First-principles data

1. YHfO2N (P2_12_12_1): r2SCAN net magnetic moment 0.0 μB/atom
2. KMnFeS3 (C2221): r2SCAN net magnetic moment 1.7 μB/atom
3. H3BOF4 (Cc): PBE net magnetic moment 0.0 μB/atom
4. Sr2Fe2O5 (C2/c): r²SCAN+rVV10 net magnetic moment 0.0 μB/atom